compound, space group, system, method, result
Ba3SrCo4O12, Pm, spins ferromagnetic, GGA-PBEsol, computed band gap E_g 0.00 eV
Mg3ZnS4, Cmmm, at a pressure of 6 GPa, HSE06, computed lowest direct bandgap 2.680 eV